O-deficient site (V_O) with 2 F added, close to the monoclinic HfO₂(001)/a-SiO₂ interface (0.6 Å deep in a-SiO₂, measured from interface 1) was studied in HISS (remark: one site in one model; the same calculation in HSE06 missed its lab check), where its 0/-2 transition energy with respect to the valence-band top of monoclinic HfO₂ equals 6.05 eV.